[rev-vdW-DF2] CH adlayer on the Mo/Si-terminated (110) surface of tetragonal MoSi2, 1.25 nm² surface supercell (remark: not checked against measurements; the surface itself rearranges; may be far too high, as forms that rebuild the surface were set aside): ΔE_f per adsorbate at 9.6 nm^-2 vs. CH4(g) and H2(g), mean = 1.60 eV
[LAK ΔSCF on r2SCAN geometries] amorphous In-Ga-Zn-O (In:Ga:Zn = 4:1:1), O atom (of those within 4 Å) whose 1s level changes most at an O vacancy holding one H (charge +1) (remark: not checked against measurements; a learned potential made the glass; some sites include a lasting rearrangement of the glass): O 1s XPS BE shift variability between sites (1 SD, n = 12) = 0.32 eV
[r2SCAN+rVV10] Mo (110), bare, reaction Mo(NtBu)2(NMe2)2 → Mo(NtBu)2(NMe2)* + NMe2* (Mo(NtBu)2(NMe2)2 = bis(tert-butylimido)bis(dimethylamido)molybdenum) at a full inhibitor layer of (dimethylamino)trimethylsilane (bound by SiMe3(NMe2) → SiC5H14N* + ½ H2; 2.0 per nm²), 1.54 nm² surface unit cell (remark: not checked against measurements; the inhibitors move aside, over an unknown barrier): TS energy relative to separated reactants = 1.02 eV, activation energy E_a referenced to the adsorbed state = 2.32 eV, shift of the transition-state energy by the inhibitor, inhibited less uninhibited surface, each at its best site = 5.68 eV
[r2SCAN] amorphous InGaZnO4 (cooled at 270 K/ps), O atom (bonded to 1 In, 1 Ga and 1 Zn; 3.96 Å from the defect) at interstitial H (charge -1; as a hydroxyl; nearest metals Ga at 2.5 Å, In at 2.7 Å, Zn at 3.0 Å, In at 3.4 Å and In at 3.5 Å) (remark: such values missed their lab check; a learned potential made the glass; it may ionize in a larger cell; metals trap two of the electrons, and in HSE06 such forms are almost never as stable as charge +1): ¹⁷O quadrupolar coupling constant C_Q = 4.97 MHz, quadrupolar asymmetry = 0.08
[rev-vdW-DF2] WOI2 adsorbed on Si-terminated t-WSi2(112) (remark: this method missed its lab check on binding energies; the surface itself rearranges; some starts fell apart, so it may be short-lived): G_ads (harmonic), 10 Pa, 200 °C = -3.15 eV, G_ads (harmonic), 10 Pa, 300 °C = -2.84 eV, G_ads (harmonic), 10 Pa, 400 °C = -2.52 eV
[r2SCAN+rVV10] wz-AlN with a cation-site Sb concentration of 4.17%, σ = 0, single SQS configuration, Al46Sb2N48 (remark: this method missed its lab check): thickness coupling coefficient kt² = 3.2 %
[LC-ωPBE-D3(BJ)/SMD//B3LYP-D4] H2SO4-facilitated splitting of the Si–N linkage of Si(NH2)3-N(SiH3)2 (a molecular model of silicon nitride) by water in aqueous media, 3 additional explicit water molecules, 1 M preassociated etchant, associative pathway (remark: this method missed its lab check; probably overstates the barrier, as another protonated group would leave first; ωB97M-V's Si-N barriers are far below those from measured etch rates): effective activation Gibbs energy at 25 °C (maximum rise above the lowest preceding minimum, reactants and off-path minima included) = 92.8 kJ/mol, decadic logarithm of the Eyring–Polanyi rate per bond in s⁻¹ at 25 °C with the pre-formed etchant complex at 1 mol dm⁻³ = -3.5
[HSE06 on r2SCAN+rVV10 geometries] vacuum-separated Hf0.5Zr0.5O2 (101) slab containing 4 cation planes and constructed from the non-centrosymmetric orthorhombic structure (space group Pca2_1), c-axis polarization, alternating hafnium and zirconium planes, uncovered surfaces (remark: not checked against measurements; includes the effect of the field from its faces' net charge): surface excess energy per unit area relative to the parent crystal, averaged over both sides = 1.690 J m⁻², relative energy with the bulk monoclinic (P21/c) phase set to zero = 1037.2 meV per cation